First-principles data

When SrHg₂Sn₂ in P2₁/m, no. 11 is calculated with DFT (LDA) (remark: doubtful: it includes the strain energy of another functional's geometry), the ΔHf is -0.40 eV per atom.
When Ti₂PtSiGe in I4/m, no. 87 is calculated with DFT-PBEsol, the ΔHf is -0.84 eV per atom.
We ran DFT-PBEsol on Hg₂Be₂SeTe₃ in P3m1, no. 156 and found that its ΔHf is -0.18 eV per atom.
We ran DFT-r2SCAN on Na₅H₄F in R3̄m, no. 166 and found that its ΔHf is -0.83 eV per atom.
When VW₃C₂N₂ in P3m1, no. 156 is calculated with OFR2 (remark: doubtful: it includes the strain energy of another functional's geometry), the ΔHf is -0.44 eV per atom.
When Co2InAg3Au4 in Amm2 is calculated with DFT-HSE06 (remark: not the ground state; doubtful: it includes the strain energy of another functional's geometry), the ΔHf is -0.10 eV per atom.
When GdMnRuPb₂ in I4̄m2, no. 119 is calculated with DFT-PBEsol, the ΔHf is 0.12 eV per atom.
We ran MACE-MPA-0 (machine-learned potential) on Mg₂HgZnS₄ in P3m1, no. 156 and found that its ΔHf is -0.93 eV per atom.
We ran DFT-r2SCAN on BaMgSi in P6₃/mmc, no. 194 and found that its ΔHf is -0.38 eV per atom.
When Cs₂Rb₂Ag₂PAs in Pm, no. 6 is calculated with PET-OMat-S (machine-learned potential), the ΔHf is -0.34 eV per atom.
When ScPd₆Ge₂ in P6̄2m, no. 189 is calculated with DFT-HSE06, the ΔHf is -0.75 eV per atom.
We ran DFT-HSE06 on Ta₂Ir₅Rh in Amm2, no. 38 (remark: doubtful: it includes the strain energy of another functional's geometry) and found that its ΔHf is -0.84 eV per atom.